DFT results

| Formula | Symmetry | Case | Method | Remark | Cleavage energy Ecl [J/m^2] |
|---|---|---|---|---|---|
| orthorhombic ordered W₀.₅Mo₀.₅Se₂ | Pmmn | sheet, thickness of 2 layers | MACE-MPA-0+D3(BJ) (machine-learned potential) | - | 0.5 |
| Hf3ZrSe8 | C2/m | sheet, 2 layers | r²SCAN+D3(BJ) | - | 0.4 |
| monoclinic ReMoS₂Se₂ | C2/m | sheet, 1L | PBE+D3(BJ) | - | 0.6 |
| TaMoSe4 | Cm | sheet, 2 layers | PBE | doubtful: it includes the strain energy of another functional's geometry | -0.1 |
| CaSnF2I2 | P4mm | sheet, 2 layers | LDA | - | 0.2 |
| rhombohedral Bi₂Se₃ | - | sheet, thickness of 2 layers | SevenNet-l3i5+D3(BJ) (machine-learned potential) | - | 0.4 |
| monoclinic SnSSe | C2/m | sheet, 1L | PET-OMAD-S+D3(BJ) (machine-learned potential) | - | 0.5 |
| monoclinic ordered BiSbSe₀.₅Te₂.₅ | C2/m | sheet, thickness of 2 layers | PET-MAD-S 1.6+D3(BJ) (machine-learned potential) | - | 0.3 |
| epsilon-InSe | P-6m2 | sheet, 1L | LDA | - | 0.2 |
| monoclinic ordered W₀.₅Mo₀.₅SSe | Cm | sheet, thickness of 2 layers | MACE-MPA-0+D3(BJ) (machine-learned potential) | - | 0.5 |
| rhombohedral ScSbSe₂Te | R3m | sheet, thickness of 3 layers | optB88-vdW | - | 0.5 |
| monoclinic ordered Sb₂Se₀.₅S₂.₅ | Cm | sheet, thickness of 2 layers | PBE+D3 | - | 0.3 |
| monoclinic ordered As₂S₁.₅Se₁.₅ | Cm | sheet, 1L | PBE+D3(BJ) | - | 0.5 |
| rhombohedral BiSbTe₃ | R3m | sheet, 1L | CHGNet 0.3.0+D3(BJ) (machine-learned potential) | - | 0.4 |
| rhombohedral ordered In₀.₅Ga₀.₅S | R3m | sheet, thickness of 3 layers | PET-OMat-S+D3(BJ) (machine-learned potential) | - | 0.3 |
| TaSe2 | P63/mmc | sheet, 1 layer | optB88-vdW | - | 0.4 |